Calculated properties

## LaAuO2 [R-3m]
derived from the study of a defect (r2SCAN, against HSE06's band edges), and from the study of self-trapping (r2SCAN, with the carrier's self-interaction removed) results
cost of replacing a hole by a proton: -0.40 eV

## Pb<sub>8</sub>Ti<sub>15</sub>MoO<sub>40</sub> (010) [Cm]
r2SCAN results
remark: perhaps lowered by a distortion
surface energy: 1.22 J/m2